## Ca2VOsO6 (P21/c)
r2SCAN results
net spin moment: 0.10 μB per atom